cadmium telluride, Te-on-Cd antisite (TeCd), charge 0, atom: Te with 3 Cd at 2.76 Å, 2.8 Å from the defect
functional: HSE06 ΔSCF on r2SCAN geometries
remark: such values missed their lab check, which had only other elements
binding-energy shift of the Te 3d photoemission peak from its position in the defect-free material: -0.62 eV